Simulation summary

GGA-PBEsol run on V3S4 (C2/m) (remark: not the ground state) finished: shortest distance between two atoms = 2.283 Å
r2SCAN meta-GGA run on Au2Ag3 (C2/m) finished: shortest distance between two atoms = 2.890 Å
r2SCAN meta-GGA run on CaAgGa4 (C2/m) finished: shortest distance between two atoms = 2.550 Å
r2SCAN meta-GGA run on AuAsTe (#12) finished: shortest distance between two atoms = 2.489 Å
r2SCAN meta-GGA run on TlCuTiTe3 (#11) finished: shortest distance between two atoms = 2.582 Å
HSE06 hybrid DFT run on cobalt pyrovanadate (#12) finished: shortest distance between two atoms = 1.684 Å
HSE06 hybrid DFT run on UPb2TeO8 (P21/c) finished: shortest distance between two atoms = 1.808 Å
GGA-PBEsol run on V2Pd5 (#15) finished: shortest distance between two atoms = 2.595 Å
r2SCAN meta-GGA run on Cr (Pm-3n), (001) surface, 6.2 Å film (remark: doubtful) finished: shortest distance between two atoms = 2.088 Å
r2SCAN meta-GGA run on TiNb4 (#12) finished: shortest distance between two atoms = 2.802 Å
HSE06 hybrid DFT run on CsCdInP2 (#12) finished: shortest distance between two atoms = 2.556 Å
r2SCAN meta-GGA run on Ga5P3As2 (C2) finished: shortest distance between two atoms = 2.362 Å
HSE06 hybrid DFT run on Sr2Ag2ZrS5 (#12) finished: shortest distance between two atoms = 2.504 Å
r2SCAN meta-GGA run on Pd7Cu5 (#12) finished: shortest distance between two atoms = 2.512 Å
HSE06 hybrid DFT run on Hg3Zn2Te5 (#5) finished: shortest distance between two atoms = 2.664 Å
r2SCAN meta-GGA run on aluminum arsenate (#4) finished: shortest distance between two atoms = 1.659 Å